Computed values

Q: What does WC give for Ag4AlGa3O8 [R-3m]?
A: The E_form is -1.48 eV atom⁻¹.

Q: What does r2SCAN+SOC give for Ba(K) in CuH3K [I4/mcm] (1 in 8) (remark: doubtful)?
A: The energy of substitution is -1.65 eV.